Computed values

Compound & Space group & Theory & Remark & Density of states within about 0.4 eV of the Fermi energy [states/eV per atom] & max. Γ phonon freq. (computed cell) [cm-1] \\
\hline
YC$_2$ & Cmmm & PBEsol & doubtful: the cells may differ in a second way, such as a distortion that only some of them made, so their differences needn't come from the stated change & 0.295 & 1040 \\